First-principles data

crystal & symmetry & system & functional & formation energy E$_f$ [eV] \\
\hline
Li4Mg2Mn2Sc3AlO12 & P2 & neutral O vacancy, O-rich & r2SCAN+U & 6.84 \\
WSi2N4 & P-6m2 & neutral N vacancy, N-rich & r2SCAN & 4.88 \\
Sc$_3$Mo$_4$N$_8$ & P6$_3$/mmc, no. 194 & neutral N monovacancy, N-rich conditions & r2SCAN & 1.50 \\
BaAc$_2$Te$_4$ & I$\bar{4}$2d, no. 122 & neutral Te monovacancy, Te-rich conditions & r2SCAN+rVV10 & 4.11 \\
calcite-type InBO3 & R-3c & neutral O vacancy, O-rich & r2SCAN & 5.90 \\
AgGeSiP$_3$ & Cm, no. 8 & neutral Ag monovacancy, Ag-rich conditions & r2SCAN & 0.40 \\
Ag$_3$Si$_5$As$_6$ & I$\bar{4}$3m, no. 217 & neutral Ag monovacancy, Ag-rich conditions & r2SCAN+rVV10 & 0.65 \\
Bi$_2$Te$_3$ & R$\bar{3}$m, no. 166 & neutral Bi monovacancy, Bi-rich conditions & r2SCAN+rVV10 & 2.75 \\